Simulation summary

With LDA, we obtain for V3Ni (space group Pm-3n) a DOS within ~0.2 eV of E_F of 1.452 states/eV per atom.
With PBEsol+SOC, we obtain for Al₃BaSi (space group I4mm) (fixed BaGa₃Si cell) a DOS within ~0.2 eV of E_F of 0.285 states/eV per atom.
With PBEsol, we obtain for AgAu₄Ti (space group C2/m) (fixed HfAu₄Ag cell) a DOS within ~0.2 eV of E_F of 0.667 states/eV per atom, a direction-averaged Drude plasma frequency of 4.459 eV and a ⟨ρλ⟩ (orientational average) of 12.08 10⁻¹⁶ Ω m².
Calculations on V6CoSe2 (space group P-62m) with HSE06 yield a DOS within ~0.2 eV of E_F of 0.534 states/eV per atom.